PET-MAD-S 1.6 (machine-learned potential) predicts that ScSeF (P4/nmm) (remark: without LO-TO splitting) has a highest phonon wavenumber at q = 0 (without LO–TO splitting) of 349 cm⁻¹.